Relaxed structures from a DFT study of interstitial H in amorphous In-Zn oxide (In:Zn = 5:1)

They can include metastable forms and reference structures, such as a clean host or a free molecule. Learned potentials proposed many of the starting structures, and made any amorphous part.

A periodic cell (HIn60O102Zn12, charge +1), relaxed in r2SCAN:
175
Lattice="13.2563 0 0 0 13.2563 0 0 0 13.2563" pbc="T T T"
In 7.765 5.542 0.015
O 3.195 12.345 0.036
O 2.381 1.963 0.094
In 1.702 8.348 0.109
O 10.012 1.573 0.189
In 12.174 6.263 0.185
In 0.988 3.499 0.656
O 10.806 11.994 0.674
O 9.776 5.72 0.794
O 7.122 7.319 0.883
O 11.441 8.149 0.915
In 11.858 0.686 0.957
O 3.18 9.706 0.966
O 7.688 3.616 1.126
In 3.981 5.287 1.052
O 0.328 9.827 1.077
In 4.173 1.174 1.168
O 0.651 13.023 1.181
O 2.733 6.989 1.296
Zn 9.522 8.69 1.381
In 1.824 11.294 1.438
In 6.32 11.15 1.533
O 13.044 2.288 1.87
In 9.242 2.358 1.997
O 4.792 3.21 1.989
O 2.325 4.29 1.979
O 12.945 5.239 1.979
O 5.278 12.906 2.363
Zn 1.418 5.999 2.65
In 3.624 8.502 2.615
O 7.973 11.79 2.608
O 10.541 0.718 2.737
In 10.082 11.788 2.749
O 4.792 6.528 2.787
In 12.368 8.621 2.825
O 5.689 9.388 2.757
O 2.964 1.235 2.893
In 6.738 7.293 2.913
O 10.573 9.77 2.912
In 6.585 3.699 3.005
In 9.667 5.847 3.007
O 8.777 7.828 2.976
In 0.887 0.769 3.066
O 10.294 3.858 3.08
O 0.97 7.822 3.077
O 7.609 1.889 3.256
In 12.334 3.702 3.327
O 7.644 5.429 3.448
O 2.541 11.136 3.378
In 3.34 3.349 3.583
O 12.777 12.401 3.567
In 7.006 13.249 3.746
O 11.193 7.091 4.054
In 3.785 12.793 4.104
O 2.453 5.318 4.35
O 12.903 1.895 4.472
O 5.128 4.157 4.577
In 11.401 0.378 4.74
O 3.241 8.373 4.676
In 9.682 8.722 4.685
In 0.844 11.261 4.713
In 4.165 6.441 4.832
In 6.043 9.726 4.817
O 10.199 11.989 4.823
O 12.991 9.398 4.889
O 5.491 11.697 4.891
O 1.851 13.145 4.942
Zn 1.333 8.046 4.975
O 8.035 9.916 5.175
O 2.211 2.753 5.282
O 12.646 4.582 5.255
O 5.933 7.706 5.285
O 4.758 0.909 5.505
O 7.815 0.055 5.656
O 8.075 3.652 6.045
In 1.415 4.63 6.043
In 11.763 6.447 6.042
In 0.824 1.217 6.155
O 10.546 1.73 6.176
O 9.552 7.009 6.198
In 6.141 4.424 6.341
O 0.911 6.67 6.383
In 8.945 11.425 6.365
Zn 11.658 3.336 6.512
O 10.259 9.657 6.618
O 12.629 12.936 6.603
In 8.496 1.771 6.748
In 3.603 2.14 6.728
O 1.198 10.665 6.697
In 5.905 12.839 6.734
O 4.36 5.916 6.859
In 12.364 9.736 6.921
In 8.983 5.171 7.184
O 13.004 2.401 7.528
O 11.017 4.889 7.464
O 7.064 5.866 7.505
In 5.696 7.452 7.523
O 5.048 3.251 7.652
O 12.089 7.79 7.652
O 7.278 11.568 7.715
O 2.319 0.888 7.805
O 2.264 3.796 7.81
In 9.149 8.229 7.896
In 2.854 10.287 7.854
O 4.449 11.742 7.861
In 11.311 0.705 8.017
O 6.934 1.021 7.999
Zn 0.474 12.226 8.153
O 9.975 12.162 8.181
O 7.134 8.723 8.253
In 0.706 7.093 8.439
O 4.377 8.916 8.417
O 9.512 1.517 8.723
In 3.824 4.899 8.691
O 12.507 10.73 8.772
O 1.611 8.856 9.026
In 1.139 2.082 9.111
O 7.693 3.678 9.053
O 9.248 6.278 9.107
In 6.119 10.415 9.067
In 6.025 2.385 9.332
O 1.919 11.563 9.303
In 8.253 12.971 9.262
O 12.895 0.448 9.385
O 13.061 5.727 9.65
O 5.315 6.187 9.628
In 3.632 12.751 9.619
O 2.479 6.298 9.66
O 9.595 9.097 9.69
In 11.069 5.464 9.778
In 10.668 10.805 9.774
In 7.34 5.617 9.945
O 5.323 0.582 10.136
In 3.384 8.177 10.176
O 4.572 3.622 10.295
O 10.935 3.496 10.45
O 7.573 11.293 10.385
In 9.024 2.771 10.471
In 0.606 10.215 10.458
O 4.56 10.931 10.476
O 2.447 0.895 10.692
O 1.186 3.271 10.753
O 10.375 12.476 11.011
O 8.042 0.995 11.077
Zn 12.204 13.085 11.072
In 1.201 5.381 11.203
O 11.862 9.621 11.241
Zn 12.44 2.939 11.457
Zn 4.606 5.696 11.464
O 7.688 7.047 11.53
In 9.596 8.066 11.455
In 3.284 2.689 11.591
O 7.787 4.131 11.639
O 2.254 9.446 11.617
Zn 6.254 0.263 11.793
O 10.749 6.382 11.752
O 4.436 7.695 11.89
O 0.192 11.764 11.901
Zn 7.664 10.605 12.143
O 12.754 1.244 12.33
O 2.951 4.766 12.354
O 0.542 7.037 12.353
In 3.998 10.512 12.401
In 1.467 0.184 12.454
O 12.966 4.434 12.601
Zn 6.182 8.007 12.635
In 9.2 13.12 12.613
O 5.205 1.737 12.695
Zn 6.43 3.189 12.898
O 9.162 9.543 12.904
O 5.614 5.056 13.031
H 10.059 5.939 13.102
O 5.978 10.001 13.054
O 7.274 12.409 13.092
In 11.906 10.338 13.151

A periodic cell (HIn60O102Zn12, charge +1), relaxed in HSE06:
175
Lattice="13.2563 0 0 0 13.2563 0 0 0 13.2563" pbc="T T T"
O 3.161 12.293 0.023
O 2.388 1.991 0.104
In 1.668 8.345 0.122
O 10.007 1.587 0.211
In 12.195 6.205 0.186
In 0.988 3.521 0.706
O 10.825 12.052 0.698
O 9.699 5.572 0.774
O 7.068 7.249 0.854
In 11.85 0.743 0.975
In 3.983 5.304 1.04
O 3.154 9.681 0.976
O 0.294 9.841 1.029
O 7.656 3.583 1.128
O 11.372 7.839 1.145
In 4.197 1.225 1.201
O 0.633 12.996 1.177
O 2.746 6.995 1.29
Zn 9.591 8.737 1.382
In 1.831 11.281 1.441
In 6.342 11.17 1.534
O 13.068 2.269 1.887
In 9.242 2.387 2.002
O 4.822 3.185 2.031
O 2.388 4.29 1.971
O 13.019 5.137 1.973
O 5.302 12.92 2.367
In 3.673 8.477 2.587
O 7.984 11.809 2.61
O 10.541 0.732 2.746
Zn 1.441 5.993 2.658
O 5.714 9.386 2.746
O 4.81 6.537 2.799
In 10.093 11.798 2.764
O 2.964 1.231 2.889
In 9.69 5.885 2.931
In 6.758 7.278 2.871
In 12.334 8.587 2.857
O 10.578 9.784 2.916
In 6.609 3.708 3.022
O 8.766 7.851 2.963
In 0.893 0.748 3.064
O 10.312 3.886 3.057
O 0.926 7.8 3.064
O 7.636 1.908 3.281
In 12.331 3.683 3.345
O 7.676 5.438 3.411
O 2.523 11.184 3.373
In 3.368 3.367 3.595
O 12.779 12.411 3.586
In 7.027 0.013 3.737
O 11.151 7.09 4.114
In 3.785 12.803 4.103
O 2.482 5.322 4.352
O 12.901 1.893 4.463
O 5.16 4.173 4.583
O 3.23 8.362 4.617
In 11.4 0.389 4.736
In 9.654 8.703 4.697
In 0.849 11.279 4.722
In 4.174 6.464 4.844
In 6.06 9.734 4.795
O 10.183 12.019 4.829
O 13.008 9.419 4.894
O 5.469 11.684 4.893
O 1.848 13.165 4.94
Zn 1.329 8.041 4.952
O 8.039 9.921 5.176
O 2.221 2.766 5.265
O 12.652 4.589 5.254
O 5.897 7.752 5.339
O 4.737 0.888 5.522
O 7.796 0.061 5.652
In 1.418 4.637 6.023
In 0.808 1.233 6.137
O 8.064 3.661 6.086
In 11.748 6.439 6.058
O 10.533 1.729 6.173
O 9.521 7.046 6.246
In 6.13 4.421 6.366
O 0.935 6.664 6.385
In 8.949 11.424 6.365
Zn 11.647 3.345 6.516
O 10.255 9.664 6.622
O 12.619 12.955 6.593
In 8.484 1.771 6.742
In 3.582 2.129 6.714
O 1.221 10.684 6.694
In 5.899 12.823 6.723
O 4.373 5.92 6.862
In 12.36 9.738 6.907
In 8.97 5.202 7.177
O 10.993 4.905 7.441
O 13.006 2.42 7.502
O 7.05 5.863 7.523
In 5.7 7.461 7.53
O 5.024 3.23 7.629
O 12.119 7.797 7.618
O 7.272 11.555 7.695
O 2.28 0.912 7.78
O 2.256 3.817 7.785
In 9.137 8.251 7.927
In 2.865 10.302 7.855
O 4.458 11.747 7.895
In 11.291 0.691 7.99
O 6.926 1.006 7.987
Zn 0.485 12.236 8.134
O 9.963 12.152 8.212
O 7.131 8.716 8.303
In 0.709 7.091 8.425
O 4.372 8.918 8.419
O 9.505 1.507 8.703
In 3.81 4.893 8.68
O 12.512 10.732 8.749
O 1.617 8.853 9.008
In 1.13 2.106 9.073
O 7.64 3.644 9.06
O 9.235 6.247 9.123
In 6.11 10.422 9.066
In 8.223 12.961 9.236
O 12.885 0.478 9.339
In 5.983 2.359 9.307
O 1.934 11.568 9.296
O 5.302 6.14 9.634
O 13.036 5.77 9.664
O 2.469 6.3 9.651
O 9.681 9.058 9.713
In 3.651 12.726 9.678
In 11.053 5.48 9.822
In 10.697 10.797 9.787
In 7.319 5.583 9.933
O 5.353 0.553 10.135
In 3.368 8.176 10.163
O 4.516 3.567 10.251
In 9 2.766 10.438
In 0.637 10.219 10.419
O 7.578 11.281 10.364
O 10.9 3.51 10.463
O 4.563 10.914 10.5
O 2.458 0.89 10.706
O 1.166 3.273 10.715
Zn 12.235 13.159 11.033
O 8.09 0.967 11.062
O 10.458 12.414 11.091
In 1.192 5.38 11.188
O 11.948 9.696 11.269
Zn 12.425 2.949 11.457
Zn 4.581 5.711 11.46
O 7.663 7.009 11.51
In 9.538 8.032 11.472
In 3.24 2.705 11.58
O 7.754 4.098 11.623
O 2.236 9.423 11.618
Zn 6.284 0.267 11.802
O 10.754 6.409 11.774
O 0.256 11.832 11.844
O 4.444 7.721 11.856
Zn 7.657 10.616 12.138
O 12.755 1.259 12.346
O 2.938 4.776 12.323
O 0.554 6.998 12.389
In 3.979 10.475 12.409
In 1.493 0.217 12.488
O 12.992 4.413 12.602
Zn 6.186 8.018 12.619
In 9.228 13.145 12.603
O 5.202 1.702 12.71
Zn 6.411 3.163 12.899
O 9.102 9.488 12.9
O 5.577 5.023 13.018
In 12.088 10.669 13.041
O 5.962 10.025 13.074
O 7.327 12.406 13.088
In 7.727 5.496 13.245
H 10.036 5.951 13.177
